When Zr₈CO₃ (C2/m) is calculated with DFT-LDA, the average DOS within approximately ±0.4 eV of the Fermi level is 0.701 states/eV per atom.
We ran WC on SbVO₄ (P2₁/c) (remark: not the ground state) and found that its average DOS within approximately ±0.4 eV of the Fermi level is 0.331 states/eV per atom, its near-E_F spin polarization is 64.22 % and its maximum spin magnetic moment on a single atom is 1.690 μ_B.
When SrPdP (P6̄m2) is calculated with GGA-PBEsol (remark: doubtful), the average DOS within approximately ±0.4 eV of the Fermi level is 0.456 states/eV per atom.
We ran DFT-LDA on neutral Hᵢ in BaCuGa₃ (I4mm) (cell size N_atoms = 25) and found that its average DOS within approximately ±0.4 eV of the Fermi level is 0.412 states/eV per atom.